First-principles data

At the r2SCAN+rVV10 level, a surface O atom (bonded to 2 Ir, and to C of the adsorbate; 0.4 Å above the adsorbate-free surface's top heavy atom) beside intact adsorbed CpH on p(2×2)-O/Ir(111) (0.25 ML, fcc hollow) (coverage 0.98 per nm²) (remark: a bond of the surface opens) shows a minimum O–Ir bond length of 2.09 angstrom, a max. O-Ir bond distance of 2.21 angstrom and an O–C bond length to the adsorbate of 1.43 angstrom.